## clean rutile SnO2(110), ordered monolayer of the phosphonic acid C11H25O4P (R-PO(OH)2 → RPO3H* + H*, R = 11-hydroxyundecyl, H* on a surface anion), Γ = 2.33 molecules nm⁻², 1/cell
rev-vdW-DF2 results
remark: sensitive to the slab's thickness; protons moved, so the layer isn't quite the equation's product
total number of gauche linkages in the tails: 0 per cell
average number of bonds formed with the substrate: 2 per molecule
mean O_ads–Sn_surf bond length: 2.06 Å

## adsorbate-free RuAl(110), ordered monolayer of the thiol C12H23F3S (R-SH → RS* + ½ H2, R = 12,12,12-trifluorododecyl), Γ = 3.19 molecules nm⁻², 2/cell
rev-vdW-DF2 results
remark: r2SCAN+rVV10's magnetism here may be an artefact
total number of gauche linkages in the tails: 0 per cell
average number of bonds formed with the substrate: 2.5 per molecule
mean S_ads–Ru_surf bond length: 2.34 Å
S(molecule)–Al(surface) bond length: 2.70 Å